* AgZnInSe3 (space group Cm), Br incorporated on the Se sublattice (BrSe): derived from HSE06, and from a hydrogen-like model (on r2SCAN+rVV10's band mass), and from the study of a defect (r2SCAN+rVV10, against HSE06's band edges) formation energy of the ionised donor at the conduction-band bottom 1.00 eV
* Cd4SeS3 (space group I4/mmm), Cl on S's site: derived from HSE06, and from a hydrogen-like model (on r2SCAN's band mass), and from the study of a defect (r2SCAN, against HSE06's band edges) formation energy of the ionised donor at the conduction-band bottom -0.64 eV
* LiCu4Cd10Ga5S20 (space group I-4), In incorporated on the Cd sublattice (InCd): derived from HSE06, and from the study of a defect (r2SCAN, against HSE06's band edges, with one trapped carrier's self-interaction removed) formation energy of the ionised donor at the conduction-band bottom 0.93 eV
* HfSeS (space group P3m1), Cl on S's site: derived from HSE06, and from a hydrogen-like model (on r2SCAN+rVV10's band mass), and from the study of a defect (r2SCAN+rVV10, against HSE06's band edges) formation energy of the ionised donor at the conduction-band bottom 0.61 eV